DFT results

At the r2SCAN level, tantalum (space group Im-3m, No. 229) (under a constant hydrostatic pressure of 8 GPa, in tension along [100], other stresses relaxed, stress and strain counted from the hydrostatic state) shows a distance between the Ta-Ta neighbours that the load stretches most (at 0% tensile strain) of 3.262 Å, a distance between the Ta-Ta neighbours that the load stretches most (at 1% tensile strain) of 3.295 Å, a distance between the Ta-Ta neighbours that the load stretches most (at 2.5% tensile strain) of 3.344 Å, a distance between the Ta-Ta neighbours that the load stretches most (at 5% tensile strain) of 3.425 Å, a distance between the Ta-Ta neighbours that the load stretches most (at 7.5% tensile strain) of 3.507 Å and a distance between the Ta-Ta neighbours that the load stretches most (at 10% tensile strain) of 3.589 Å.